r2SCAN run on K₂Nb₃F₉ (space group P1̄, no. 2) finished: electronic permittivity by r2SCAN = 2.66
r2SCAN run on Ba₂CaUO₆ (space group P2₁/c, no. 14) finished: electronic permittivity by r2SCAN = 3.97
r2SCAN run on magnesium tantalate (space group Pbcn, no. 60) finished: electronic permittivity by r2SCAN = 4.19
r2SCAN run on AgCu₇Ga₈O₁₆ (space group P1, no. 1) finished: electronic permittivity by r2SCAN = 5.29
r2SCAN run on GeC₆P₂H₁₈Cl₄ (space group P2₁/c, no. 14) finished: electronic permittivity by r2SCAN = 2.96
r2SCAN run on potassium dithionate (space group P321, no. 150) finished: electronic permittivity by r2SCAN = 2.19
r2SCAN run on lithium aluminum selenide (space group Pna2₁, no. 33) finished: electronic permittivity by r2SCAN = 4.58
r2SCAN run on La₂SbN (space group P2₁/m, no. 11) finished: electronic permittivity by r2SCAN = 13.44
r2SCAN run on Ba₂Cu₂HfS₅ (space group C2/m, no. 12) finished: electronic permittivity by r2SCAN = 7.22
r2SCAN run on Sr₂CaUO₆ (space group P2₁/c, no. 14) finished: electronic permittivity by r2SCAN = 3.79
r2SCAN run on hexagonal InGaO3 (space group P63/mmc) finished: electronic permittivity by r2SCAN = 4.07
r2SCAN run on Cd2ZnSe2S (space group Cmc21) finished: electronic permittivity by r2SCAN = 6.04
r2SCAN run on CsLa₂CuSe₄ (space group Cmcm, no. 63) finished: electronic permittivity by r2SCAN = 6.22
r2SCAN run on AgAsS2 (space group R-3) finished: electronic permittivity by r2SCAN = 8.31
r2SCAN run on sulvanite-type copper vanadium selenide finished: electronic permittivity by r2SCAN = 7.73
r2SCAN run on Sr2YTaO6 (space group P21/c) finished: electronic permittivity by r2SCAN = 4.04